Cu monomer on Ru(0001) with a quarter of the first-layer atoms replaced by In | r²SCAN+rVV10 (remark: this method missed its lab check on metal adatoms; the slab's magnetism may be an artefact; the added element's arrangement is assumed) | adsorption energy from the free atom (negative if bound): -3.527 eV
single cobalt atom on the (111) face of copper | RPBE (remark: the same calculation in r2SCAN+rVV10 missed its lab check on metal adatoms) | adsorption energy from the free atom (negative if bound): -2.401 eV
single W adatom on one pseudomorphic layer of Ru grown on Rh(111) | RPBE (remark: the same calculation in r2SCAN+rVV10 missed its lab check on metal adatoms; the added element's arrangement is assumed) | adsorption energy from the free atom (negative if bound): -6.723 eV
Ru monomer on W(110) with a quarter of the first-layer atoms replaced by Al | RPBE (remark: the same calculation in r2SCAN+rVV10 missed its lab check on metal adatoms; the added element's arrangement is assumed) | adsorption energy from the free atom (negative if bound): -5.870 eV
adsorbed Ta monomer on graphene | DFT-PBEsol (remark: the same calculation in r2SCAN+rVV10 missed its lab check on metal adatoms) | adsorption energy from the free atom (negative if bound): -2.197 eV
a single Ir adatom on Ta(110) under 3% of biaxial compression | r²SCAN+rVV10 (remark: this method missed its lab check on metal adatoms) | adsorption energy from the free atom (negative if bound): -8.411 eV
a single Mo adatom on bare TaC(100) | RPBE (remark: the same calculation in r2SCAN+rVV10 missed its lab check on metal adatoms) | adsorption energy from the free atom (negative if bound): -2.761 eV
adsorbed Ir monomer on Co(0001) stretched biaxially by 3% | r²SCAN+rVV10 (remark: this method missed its lab check on metal adatoms) | adsorption energy from the free atom (negative if bound): -5.972 eV
isolated Mo adatom on a monolayer of Pd grown pseudomorphically on Mo(110) | RPBE (remark: the same calculation in r2SCAN+rVV10 missed its lab check on metal adatoms; functionals disagree on its spin; the added element's arrangement is assumed) | adsorption energy from the free atom (negative if bound): -2.220 eV
a single Ta adatom on bare AlN(10-10) | rev-vdW-DF2 (remark: the same calculation in r2SCAN+rVV10 missed its lab check on metal adatoms) | adsorption energy from the free atom (negative if bound): -4.809 eV
lone Ir adatom on an Ag-doped Ir(111) surface (1/4 of top-layer sites substituted) | r²SCAN+rVV10 (remark: this method missed its lab check on metal adatoms; the added element's arrangement is assumed) | adsorption energy from the free atom (negative if bound): -6.034 eV
single tungsten atom on the (111) face of silver | RPBE (remark: the same calculation in r2SCAN+rVV10 missed its lab check on metal adatoms) | adsorption energy from the free atom (negative if bound): -1.851 eV
single Nb adatom on bare Ti-terminated TiN(111) | r²SCAN+rVV10 (remark: this method missed its lab check on metal adatoms; the program warned about an electronic state; the slab's magnetism may be an artefact) | adsorption energy from the free atom (negative if bound): -5.398 eV
single Al_ad on Si(111) with all top-layer Si atoms singly Cl-terminated | DFT-PBEsol (remark: the same calculation in r2SCAN+rVV10 missed its lab check on metal adatoms) | adsorption energy from the free atom (negative if bound): -1.981 eV
single Ru adatom on a MoS2 monolayer | HSE06+D3(BJ)//r²SCAN+rVV10 (remark: the same calculation in r2SCAN+rVV10 missed its lab check on metal adatoms) | adsorption energy from the free atom (negative if bound): -2.693 eV
one Al atom adsorbed on the Ta-terminated side of a clean θ-TaN(0001) slab | rev-vdW-DF2 (remark: the same calculation in r2SCAN+rVV10 missed its lab check on metal adatoms) | adsorption energy from the free atom (negative if bound): -3.728 eV